Calculated properties

Within TM, Pd at the Pt position (Pd_Pt) (site 1 of 2) in Ti6Pt7Al16 in Fm-3m (1 in 7) is found to have a substitution energy of 0.64 eV.

Within mBEEF, Hf at the Al position (Hf_Al) in D03 Fe3Al (1 in 8) (remark: doubtful: it includes the strain energy of another functional's geometry) is found to have a substitution energy of 0.65 eV.

Within rVV10, Pd at the As position (Pd_As) (6-fold site) in As2Se3 in C2/m (1 in 12) is found to have a substitution energy of 0.03 eV.

Within GGA-PBEsol, Ca at the Sn position (Ca_Sn) in Ti3Sn in Pm-3m (1 in 8) is found to have a substitution energy of 3.49 eV.

Hf at the Mg position (Hf_Mg) in chalcopyrite MgSiP2 (1 in 10) was studied in DFT-LDA (remark: doubtful: it includes the strain energy of another functional's geometry), where its substitution energy equals 1.78 eV.

Within MACE-MPA-0 (machine-learned potential), Sn substituting for Al in La5Pd2Al in Fmmm (1 in 4) is found to have a substitution energy of -1.18 eV.

In substituting for Pt in L12 Pt3Sn in Pm-3m (1 in 24) was studied in r2SCAN+SOC (remark: doubtful: it includes the strain energy of another functional's geometry), where its substitution energy equals 0.78 eV.

Within r2SCAN meta-GGA, H at the O position (H_O) (site 1 of 3) in thortveitite-type Ca2As2O7 (1 in 21) (remark: doubtful: the cell's symmetry or starting geometry may have kept it from a lower structure) is found to have a substitution energy of 3.50 eV.

Hf at the W position (Hf_W) in Zr2W2C3 in R-3m (1 in 8) was studied in GGA-PBEsol, where its substitution energy equals -0.74 eV.

Within DFT-LDA, Pt at the Ir position (Pt_Ir) in Mg3TaIr4 in P4/mmm (1 in 16) (remark: doubtful: it includes the strain energy of another functional's geometry) is found to have a substitution energy of -0.57 eV.

Ir substituting for Lu in Lu2Si2O7 in C2/m (1 in 6) was studied in GGA-PBEsol, where its substitution energy equals 9.55 eV.

Within MS-B86bl, Al at the Sn position (Al_Sn) (next to 3 Si and 1 Sn) in ordered Sn0.3125Ge0.4375Si0.25 in P3m1 (1 in 15) (remark: doubtful: it includes the strain energy of another functional's geometry) is found to have a substitution energy of -0.28 eV.

Mo at the Si position (Mo_Si) in B20 RuSi (1 in 16) was studied in rev-vdW-DF2 (remark: doubtful: it includes the strain energy of another functional's geometry), where its substitution energy equals 2.02 eV.

As at the N position (As_N) (site 3 of 7) in Y2Sc3In2N7 in R3m (1 in 21) was studied in optB88-vdW (remark: doubtful: it includes the strain energy of another functional's geometry), where its substitution energy equals 3.99 eV.

Within r2SCAN meta-GGA, Ni at the Pd position (Ni_Pd) in PdAu2Zn5 in C2/m (1 in 4) is found to have a substitution energy of 0.87 eV.

P at the N position (P_N) (next to 2 Hf, 3 Sc and 1 Zr) in Sc4Hf3ZrN8 in R-3m (1 in 16) was studied in r2SCAN meta-GGA (remark: doubtful), where its substitution energy equals 3.54 eV.

Within r2SCAN meta-GGA, Cr substituting for Ti in TiCu2Al in Fm-3m (1 in 8) is found to have a substitution energy of 1.26 eV.

Ni at the Cr position (Ni_Cr) in A15 Cr3Ge (1 in 24) was studied in r2SCAN meta-GGA, where its substitution energy equals 0.62 eV.

Within MS-B86bl, Sc at the Zr position (Sc_Zr) (site 1 of 2) in Zr4C2SbS in P-6m2 (1 in 16) (remark: doubtful: it includes the strain energy of another functional's geometry) is found to have a substitution energy of -0.01 eV.

Cl substituting for F (7-fold site) in SrAg6F8 in R-3 (1 in 24) was studied in DFT-LDA (remark: doubtful: it includes the strain energy of another functional's geometry), where its substitution energy equals 1.23 eV.

Al at the In position (Al_In) in HfRuRhIn in F-43m (1 in 8) was studied in SevenNet-l3i5 (machine-learned potential), where its substitution energy equals -0.98 eV.

Sb at the Hg position (Sb_Hg) in AgHg2TlS4 in I-42m (1 in 8) was studied in HSE06 hybrid DFT (remark: doubtful: it includes the strain energy of another functional's geometry), where its substitution energy equals 1.59 eV.

Within GGA-PBEsol, Sr substituting for Rb in RbLaTl2Br6 in R3 (1 in 4) is found to have a substitution energy of 0.69 eV.

Within r2SCAN meta-GGA, Cu at the Mg position (Cu_Mg) (site 1 of 5) in Mg15Y in P-6m2 (1 in 45) is found to have a substitution energy of 0.48 eV.

A substitutional P impurity (P_Se) in Se in Pm-3m (1 in 32) was studied in PET-MAD-S 1.6 (machine-learned potential), where its substitution energy equals 0.28 eV.

Within HSE06 hybrid DFT, a substitutional Pd impurity (Pd_W) (12-fold site) in W in Pm-3n (1 in 32) (remark: doubtful: it includes the strain energy of another functional's geometry) is found to have a substitution energy of 0.46 eV.

Cd substituting for Ag in Ba2AgZn3 in Fmmm (1 in 4) was studied in r2SCAN+SOC (remark: doubtful: it includes the strain energy of another functional's geometry), where its substitution energy equals -0.05 eV.

Within GGA-PBEsol, Tl at the In position (Tl_In) (site 2 of 2) in Gd3InO6 in R-3 (1 in 4) is found to have a substitution energy of 2.35 eV.

Within r2SCAN meta-GGA, Ta at the Au position (Ta_Au) in Au3Cu in Pm-3m (1 in 24) is found to have a substitution energy of 0.60 eV.

P substituting for N in ScZr4N4 in I4/m (1 in 16) was studied in GGA-PBEsol, where its substitution energy equals 2.73 eV.

Within GGA-PBEsol, Cl at the S position (Cl_S) (site 1 of 3) in LiBa2AlS4 in P2_1/m (1 in 16) is found to have a substitution energy of 0.67 eV.

Within PET-OMat-S (machine-learned potential), Cl at the S position (Cl_S) (site 3 of 3) in Hg5ZnS3Se3 in P3m1 (1 in 9) is found to have a substitution energy of -0.75 eV.